Computed values

- MgO in P63/mmc: r²SCAN m_h (∥ ab) 3.8 mₑ, effective mass of holes in the c direction 1.1 mₑ
- Na6PtAs2 in R-3m, #166: r²SCAN m_h (∥ ab) 1.0 mₑ, effective mass of holes in the c direction 2.2 mₑ
- Ba7Cu3H17 in P31c: r²SCAN m_h (∥ ab) 6.2 mₑ, effective mass of holes in the c direction 0.69 mₑ
- CaSbO2At in Cmcm, #63: r²SCAN m*_h,a 0.33 mₑ, effective mass of holes in the c direction 0.50 mₑ, hole effective mass along b 48 mₑ
- WPO5 in P212121: r2SCAN+U m*_h,a 0.58 mₑ, hole effective mass along b 8.6 mₑ, effective mass of holes in the c direction 47 mₑ
- C14H15NO in P-1, #2: r2SCAN+rVV10 hole effective mass m_h* at 2° from [001] 2.4 mₑ, effective mass of holes at 5° to the b-axis 17 mₑ
- CuAuAl2Te4 in I-4, #82: r2SCAN+rVV10 m_h (∥ ab) 0.61 mₑ, effective mass of holes in the c direction 0.53 mₑ
- CuAuF6 in R-3, #148: r²SCAN m_h (∥ ab) 0.48 mₑ, effective mass of holes in the c direction 1.1 mₑ
- LuPaO4 in P4/mmm, #123: r²SCAN m_h (∥ ab) 0.75 mₑ, effective mass of holes in the c direction 3.3 mₑ
- GaRhTaO6 in P42nm: r²SCAN m_h (∥ ab) 2.5 mₑ, effective mass of holes in the c direction 6.0 mₑ
- CrVO3 in P1: r2SCAN+U hole mass m_h at 6 degrees from [1−10] 2.9 mₑ, effective hole mass m_h parallel to [110] 6.0 mₑ
- Rb3AgNp2O9 in P-3m1, #164: r²SCAN m_h (∥ ab) 5.0 mₑ, effective mass of holes in the c direction 2.8 mₑ
- Rb2Cu2US4 in C2/m, #12: r²SCAN hole effective mass along b 0.68 mₑ
- Sr3ScBi3 in C2/m, #12: r2SCAN+rVV10 hole effective mass along b 0.37 mₑ, hole effective mass at 12 degrees from the crystallographic a direction 0.69 mₑ, hole effective mass at 12° from the normal to the ab plane 1.3 mₑ
- CuCrP2S6 in P21/c, #14: r2SCAN+rVV10 hole effective mass along b 1.2 mₑ, m*_h,a 2.0 mₑ, hole effective mass m_h* normal to the (001) plane 32 mₑ
- SrCo2(AsO4)2 in R-3, #148: r2SCAN+U m_h (∥ ab) 11 mₑ
- K2Fe2O(C2O4)2Cl2·4H2O in Fdd2, #43: r2SCAN+U+rVV10 hole effective mass along b 4.4 mₑ, m*_h,a 9.4 mₑ, effective mass of holes in the c direction 21 mₑ
- hexagonal Na2CO3: r²SCAN m_h (∥ ab) 1.6 mₑ, effective mass of holes in the c direction 17 mₑ
- wurtz-stannite AgCd2GaSe4: r2SCAN+rVV10 hole effective mass along b 0.40 mₑ, m*_h,a 1.6 mₑ, effective mass of holes in the c direction 1.7 mₑ
- Ta3TeBr4Cl3 in P3m1: r2SCAN+rVV10 m_h (∥ ab) 9.6 mₑ, effective mass of holes in the c direction 7.9 mₑ
- PuO2Cl2 in Pnma: r²SCAN m*_h,a 3.2 mₑ, hole effective mass along b 6.9 mₑ, effective mass of holes in the c direction 7.0 mₑ
- C3HAg2N3O3 in C2/c, #15: r2SCAN+rVV10 effective mass of holes in the c direction 1.1 mₑ, effective hole mass m_h along the reciprocal axis a* 4.4 mₑ, hole effective mass along b 12 mₑ
- Rb2Se2S in Cmc21: r2SCAN+rVV10 m*_h,a 1.9 mₑ, effective mass of holes in the c direction 3.0 mₑ
- LaAg(SeO4)2 in P-3m1, #164: r²SCAN m_h (∥ ab) 7.6 mₑ
- K2CoPd2O6 in C2/m: r2SCAN+U m*_h,a 8.3 mₑ, hole effective mass along b 21 mₑ, hole effective mass m_h* normal to the (001) plane 24 mₑ
- CuMg14NiO16 in Pmmm: r2SCAN+U effective mass of holes in the c direction 1.5 mₑ, m*_h,a 3.6 mₑ, hole effective mass along b 35 mₑ
- CsRbWS4 in P21/m, #11: r2SCAN+rVV10 hole effective mass along b 0.84 mₑ, m*_h,a 1.4 mₑ
- KMn(PO4)2 in P-1, #2: r2SCAN+U hole mass m_h at 2 degrees from [11−1] 1.4 mₑ, hole effective mass at 27° from the a* axis 7.6 mₑ, hole mass m_h at 24 degrees from [011] 15 mₑ
- CsNaZn3O4 in Cm: r²SCAN hole effective mass along b 1.8 mₑ, hole mass m_h at 7 degrees from [10−1] 4.1 mₑ, hole mass m_h at 20 degrees from [101] 14 mₑ
- RaNiO2 in Cmcm, #63: r2SCAN+U effective mass of holes in the c direction 0.71 mₑ, m*_h,a 5.1 mₑ, hole effective mass along b 12 mₑ
- TcPO5 in C2/c, #15: r²SCAN effective mass of holes in the c direction 0.65 mₑ, hole effective mass along b 29 mₑ, m*_h,a 30 mₑ
- RbMnNpBr6 in P-31c, #163: r2SCAN+U+rVV10 m_h (∥ ab) 42 mₑ